r2SCAN+rVV10 run on K adatom on a free-standing 1H-WSe2 monolayer with a V_Se2 column vacancy (top and bottom Se of the same column missing), at its adsorption site (remark: this method missed its lab check) finished: magnitude of z relative to the sheet midplane = 3.35 Å
r2SCAN+rVV10 run on one Sr atom on free-standing graphene with a six-atom hole (one ring), where it lands (remark: this method missed its lab check) finished: magnitude of z relative to the sheet midplane = 0.00 Å